Calculated properties

According to r2SCAN, tetragonal Ta₂CrAg (P4/mmm, #123) has an elastic Debye temperature θD of 240.4 K.
At the r²SCAN+rVV10 level, trigonal GeAs₄STe₆ (P-3m1, #164) (+0.5% (0001) biaxial strain) shows a cell volume per atom of 26.9 Å³/atom.
According to MACE-MPA-0 (machine-learned potential), tetragonal Sc₂MnGa (P4/mmm, #123) has a compression modulus of 55 GPa.
At the PBEsol level, orthorhombic Hg₃Be₂Se₄Te (Imm2, #44) shows an enthalpy of formation of -0.34 eV atom⁻¹.
According to r2SCAN, orthorhombic FeCo₂Pt₅ (Imma, #74) has a DOS within ~0.4 eV of EF of 0.698 states/eV per atom, a spin polarisation in the vicinity of the Fermi level of -43.25 %, a largest atomic spin magnetic moment of 3.485 Bohr magnetons and an energy relative to the ordered Cmmm structure of -12.20 meV per atom.
At the PBEsol level, monoclinic YMn₃Ga₉ (C2/m, #12) (under uniaxial strain of +3% in the [001] direction) shows a DOS within ~0.4 eV of EF of 0.642 states/eV per atom, a spin polarisation in the vicinity of the Fermi level of -12.22 %, a largest atomic spin magnetic moment of 1.801 Bohr magnetons, a strain energy per atom of 4.970 meV per atom and a longitudinal stress in uniaxial tension (+) or compression (−) of 3.443 GPa.
According to HLE17, tetragonal Ba₃Ni₂O₆ (I4/mmm, #139) (-2.4% (100) biaxial strain) has a DOS within ~0.4 eV of EF of 0.527 states/eV per atom, a spin polarisation in the vicinity of the Fermi level of 29.04 % and a largest atomic spin magnetic moment of 0.931 Bohr magnetons.
According to PBEsol, tetragonal Mn₂CoInN (P4/mmm, #123) (ε_biax = +2% in the (001) plane, all other strains zero) (remark: doubtful) has a strain energy per atom of 14.18 meV per atom.
According to PBEsol, orthorhombic MgNbO₃ (Cmcm, #63) has a cell volume per atom of 15.3 Å³/atom.
According to r2SCAN, YBiCu2Te4 (P2/m) has a median of the optical transition energies of 3.129 eV.
According to HISS, monoclinic C₆FI₂N₃O₆ (C2, #5) has a calculated band gap of 3.54 eV.
According to r2SCAN, hexagonal Nb₃InO₉ (P6mm, #183) (constrained to the W₃InO₉ lattice) has a DOS within ~0.4 eV of EF of 0.404 states/eV per atom.
At the MACE-MPA-0 (machine-learned potential) level, orthorhombic TaCu₅ (Cmmm, #65) (constrained to the TaRh₅ lattice) shows a G_VRH of 32.30 GPa, an isotropic Young's modulus in the Voigt–Reuss–Hill (VRH) scheme of 85.79 GPa, a Poisson's ratio (Hill) of 0.328, an isotropic aggregate VP of 3.660 km/s, a vt (polycrystal) of 1.852 km/s and an elastic Debye temperature θD of 252.6 K.
According to HSE06+D3(BJ), monoclinic CH₇N₇O₄ (Pc, #7) (-1% (001) biaxial strain) (remark: doubtful: the cell isn't fully relaxed) has an electron band mass of 6.16 m_e.
At the PBEsol level, rhombohedral LiCa₂AgCl₆ (R3, #146) (under an applied pressure of 1 GPa) shows an optical absorption threshold at 10 per micron of 4.979 eV, a reflectivity at 589 nm of 10.22 %, a 589 nm refractive index of 1.940, an imaginary part of the refractive index at 589 nm of 0.000, a 193 nm refractive index of 2.485 and an imaginary part of the refractive index at 193 nm of 0.715.
At the SevenNet-l3i5 (machine-learned potential) level, orthorhombic TiNb₂Mo₉ (Immm, #71) (remark: without LO-TO splitting) shows an ω_max(Γ) of 226 cm-1.
At the HSE06 level, cubic NbCo₂Si (Fm-3m, #225) shows an enthalpy of formation of -0.50 eV atom⁻¹.
At the GFN1-xTB (tight binding) level, orthorhombic titanium triselenide (TiSe₃) (Cmcm, #63) (+2.4% (010) biaxial strain) shows a DOS within ~0.2 eV of EF of 0.200 states/eV per atom, a strain energy per atom of 8.151 meV per atom and an average of the two in-plane principal stresses (tension taken as positive) of 2.997 GPa.
At the LDA level, tetragonal LiLaO₂ (P4/nmm, #129) (constrained to the LiYO₂ lattice) shows a calculated minimum vertical band gap of 0.861 eV.
At the r2SCAN level, monoclinic Ag₄NiIn₃ (P2/m, #10) shows a min. Ag–1NN distance of 2.858 Å and a maximum distance from Ag to its first-shell neighbors of 3.865 Å.
At the r2SCAN level, trigonal Ba₃Ga₃Si₂SbO₁₄ (P321, #150) shows a cell volume per atom of 14.2 Å³/atom.
At the MACE-MPA-0 (machine-learned potential) level, rhombohedral Sc₂SbTe (R-3m, #166) shows an elastic modulus C44 of 47.74 GPa, a Poisson's ratio (Hill) of 0.254, an isotropic aggregate VP of 4.438 km/s, a vt (polycrystal) of 2.548 km/s and an elastic Debye temperature θD of 285.4 K.
At the HISS level, monoclinic C₄H₄N₈ (P2₁/c, #14) (under an applied pressure of 4 GPa) shows an electron band mass of 1.27 m_e.
According to PBEsol, NbGe2O6 (P-31m) has a DOS within ~0.2 eV of EF of 0.329 states/eV per atom.
According to rMS-RPBEl, monoclinic PdPt₂BiTe (P2₁/m, #11) has a cell volume per atom of 21.1 Å³/atom.
According to PBEsol, cubic NbPt₃ (Pm-3m, #221) has a wavenumber of the lowest-lying optical phonon at the Brillouin zone centre (negative if imaginary) of 107.3 cm-1.
According to HSE12s, a 2D form of SnMoS₄ (both in-plane lattice constants changed by +0.8%) has an ionization energy of 6.16 eV.
At the r2SCAN level, trigonal PbCdS₂ (P3m1, #156) (under an applied pressure of 2 GPa) shows a cell volume per atom of 28.7 Å³/atom.
According to PBEsol, orthorhombic Mn₄GaIn (Cmmm, #65) has an enthalpy of formation of 0.06 eV atom⁻¹.
According to AM05, TiNbNi2Zn2 (P-3m1) (+1.5% biaxial strain in the (0001) plane) has a DOS within ~0.2 eV of EF of 0.505 states/eV per atom.
At the r2SCAN level, cubic Ca₃GeO₅ (P-43m, #215) (constrained to the Sr₃GeO₅ lattice) shows an electron band mass of 0.40 m_e.
At the LDA level, orthorhombic MgIr₂C₆ (Cmmm, #65) shows a DOS within ~0.4 eV of EF of 0.587 states/eV per atom.